Within MS0, the (100) surface of Rh3In (I4/mmm) (d_slab = 7.9 Å) is found to have an electronic density of states near the Fermi level (within about 0.2 eV) of 1.068 states/eV per atom.
The (010) surface of TaAu5 (Amm2) (d_slab = 8.4 Å) was studied in HSE06 (remark: doubtful: the cells may differ in a second way, such as a distortion that only some of them made, so their differences needn't come from the stated change), where its electronic density of states near the Fermi level (within about 0.2 eV) equals 0.369 states/eV per atom.
Within r²SCAN, CoPtCuAl5 (P4mm) is found to have an electronic density of states near the Fermi level (within about 0.2 eV) of 0.323 states/eV per atom, a spin polarisation near the Fermi level of 10.76 % and a maximum spin magnetic moment on a single atom of 0.867 μB.
The (001) surface of Co4GaSe8 (F-43m) (10.0 Å film) was studied in vdW-DF3-opt1, where its electronic density of states near the Fermi level (within about 0.2 eV) equals 0.485 states/eV per atom.
The (101) surface of HfZr2Ga2 (P4/mbm) (d_slab = 11.5 Å) was studied in PBEsol, where its electronic density of states near the Fermi level (within about 0.2 eV) equals 1.017 states/eV per atom.
FeAs4 (C2/m) was studied in PBEsol+SOC, where its electronic density of states near the Fermi level (within about 0.2 eV) equals 0.091 states/eV per atom.
Within HSE06, the (100) surface of CaRhBi2 (P4/nmm) (d_slab = 9.0 Å) is found to have an electronic density of states near the Fermi level (within about 0.2 eV) of 0.219 states/eV per atom.
Within HSE06, the (110) surface of Zr3GeO (Cmcm) (d_slab = 10.1 Å) is found to have an electronic density of states near the Fermi level (within about 0.2 eV) of 0.503 states/eV per atom.
The (100) surface of SrAu2ZnGa (I-4m2) (d_slab = 6.4 Å) was studied in r²SCAN (remark: doubtful), where its electronic density of states near the Fermi level (within about 0.2 eV) equals 0.430 states/eV per atom.
The (10-10) surface of Pt2ZnGe2 (P-3m1) (d_slab = 11.2 Å) was studied in HSE06 (remark: doubtful), where its electronic density of states near the Fermi level (within about 0.2 eV) equals 0.310 states/eV per atom.
Within HSE12, the (11-20) surface of Y3AsS2 (P-3m1) (3.9 Å film) (remark: doubtful) is found to have an electronic density of states near the Fermi level (within about 0.2 eV) of 0.489 states/eV per atom.
The (11-20) surface of Ti3AgTe6 (R-3) (d_slab = 6.6 Å) was studied in PBEsol, where its electronic density of states near the Fermi level (within about 0.2 eV) equals 0.812 states/eV per atom.
BaAg2Ge2 (I4/mmm) was studied in r²SCAN, where its electronic density of states near the Fermi level (within about 0.2 eV) equals 0.353 states/eV per atom.
The (0001) surface of Pt2Au (P-3m1) (d_slab = 7.0 Å) was studied in PBEsol (remark: doubtful), where its electronic density of states near the Fermi level (within about 0.2 eV) equals 1.413 states/eV per atom.
Within TASK, the (110) surface of ordered AlAs0.5Sb0.5 (Amm2) (d_slab = 7.7 Å) is found to have an electronic density of states near the Fermi level (within about 0.2 eV) of 0.112 states/eV per atom.
Within HSE06, the (100) surface of Ag4Al5 (P-1) (d_slab = 12.1 Å) (remark: doubtful) is found to have an electronic density of states near the Fermi level (within about 0.2 eV) of 0.312 states/eV per atom.
Within r2SCAN+rVV10, the (110) surface of Hf3Fe2Cu (P4/mmm) (d_slab = 8.7 Å) is found to have an electronic density of states near the Fermi level (within about 0.2 eV) of 0.728 states/eV per atom.
Within r²SCAN, the (101) surface of FeCu2Al4 (I4/mmm) (d_slab = 3.8 Å) is found to have an electronic density of states near the Fermi level (within about 0.2 eV) of 0.493 states/eV per atom.
The (100) surface of CoCuAl (P21/m) (d_slab = 15.4 Å) was studied in HSE03, where its electronic density of states near the Fermi level (within about 0.2 eV) equals 0.298 states/eV per atom, its spin polarisation near the Fermi level equals -14.93 % and its maximum spin magnetic moment on a single atom equals 1.948 μB.
The (100) surface of Ru3PtNi2 (Pmma) (5.6 Å film) was studied in HSE06, where its electronic density of states near the Fermi level (within about 0.2 eV) equals 0.942 states/eV per atom.
The (001) surface of Ta2Ru (I4/mmm) (d_slab = 4.8 Å) was studied in PBEsol, where its electronic density of states near the Fermi level (within about 0.2 eV) equals 1.167 states/eV per atom.
The (110) surface of Ti3TaIn2 (P4/mmm) (7.0 Å film) was studied in HSE06, where its electronic density of states near the Fermi level (within about 0.2 eV) equals 0.949 states/eV per atom.
The (110) surface of L21 ZrNi2Ga (d_slab = 6.4 Å) was studied in r2SCAN+SOC (remark: doubtful), where its electronic density of states near the Fermi level (within about 0.2 eV) equals 0.506 states/eV per atom.
Within r²SCAN, the (100) surface of BaZn2AsSb (P4/nmm) (7.3 Å film) is found to have an electronic density of states near the Fermi level (within about 0.2 eV) of 0.381 states/eV per atom.